Simulation summary

Compound & System & Functional & Remark & Segregation energy from a substitutional site in bulk NiSi2 (negative if bound) [eV] \\
\hline
Ru substituting for Ni at the coincidence interface of Si-terminated NiSi2(111) with O-terminated α-quartz SiO2(0001) & substituting on the most compressed Ni site, one solute atom per 0.88 nm², matched at 7:4 surface cells, rotated by 19.1°, SiO2 strained by 2.4% and 2.4% & r²SCAN & not checked against measurements; an idealized interface, with no sites tried inside the SiO2; the partner has distorted & 0.97 \\